DFT results

half-Heusler SnAuSc (compare: mixture) was studied in RPBE against the same mixture relaxed again, where its RPBE formation energy with respect to the mixture of competing phases equals -123 meV per atom.